Calculated properties

Task: estimate the r2SCAN on r2SCAN+rVV10 geometries result for a surface Si atom (bonded to 3 Si, and to Si of the adsorbate; 0.4 Å below the adsorbate-free surface's top heavy atom; one of 2 alike) beside intact adsorbed SiCl2 on bare Si(100) p(2×2) surface with tilted dimers (coverage 0.85 per nm²) (remark: at best metastable, as a reacted form is lower).
Answer: Bader charge of Si (ground state) -0.10 e, Bader charge of Si (with the core hole, counting its charge) -1.32 e and range of the initial-state Si 2p3/2 shifts over the like atoms (highest less lowest) 0.11 eV